{"formula": "LaPdPt", "sg": "Imma", "xc": "DFT (r2SCAN)", "smallest palladium–palladium separation d_min [Å]": 2.75, "minimum palladium–platinum bond distance d_min [Å]": 2.77, "minimum lanthanum–platinum bond distance d_min [Å]": 3.24}
{"formula": "TiNbMnCo", "sg": "P4mm", "xc": "DFT (r2SCAN)", "Re ε_r at 633 nm wavelength": 15, "imaginary part of the dielectric function at 633 nm": 30}
{"formula": "AgCrTe2", "sg": "R3m", "xc": "r2SCAN+rVV10", "mean atomic volume [Å3/atom]": 25.8}
{"formula": "NiCu4Au2", "sg": "I4/mmm", "xc": "DFT (r2SCAN)", "R(450 nm) [%]": 61, "R(550 nm) [%]": 63, "R(633 nm) [%]": 63, "R(650 nm) [%]": 62}
{"formula": "Cu5ZnIn2", "sg": "P4/mmm", "xc": "DFT (r2SCAN)", "E_f [eV/atom]": 0.01}
{"formula": "RbTl3In2Br6", "sg": "C2/m", "xc": "r2SCAN+rVV10", "electron effective mass m_e* at 15° from c [m0]": 0.38, "effective mass of electrons along the crystallographic b axis [m0]": 0.43, "electron effective mass at 15° from the normal to the bc plane [m0]": 0.45}
{"formula": "Rb2PaNp3O12", "sg": "P-1", "xc": "r2SCAN+U", "energy above the convex hull [meV atom⁻¹]": 62, "calculated density [g/cm^3]": 6.12}
{"formula": "K2MoO2S2", "sg": "C2/c", "xc": "r2SCAN+rVV10", "splitting of the top two valence bands [eV]": 0.47}
{"formula": "PbCuPuS3", "sg": "P21/m", "xc": "r2SCAN shifted to the HSE06 gap", "589 nm refractive index for polarization 4° off the c-axis": 3.07, "refractive index n_b at 589 nm": 3.33, "refractive index n for 589 nm light polarised nearly normal to the b–c plane": 3.65}
{"formula": "Sr2Zn4In3Ga", "sg": "P-4m2", "xc": "DFT (r2SCAN)", "dip position in the reflection spectrum [nm]": 490, "R_min at the reflectivity dip [%]": 52}
{"formula": "Pd6Pt2Sn", "sg": "C2/m", "xc": "DFT (r2SCAN)", "resistivity × MFP, worst axis [×10⁻¹⁶ Ω m²]": 11.7}
{"formula": "SrIr2Zn2", "sg": "I4/mmm", "xc": "DFT (r2SCAN)", "E_f [eV/atom]": -0.32}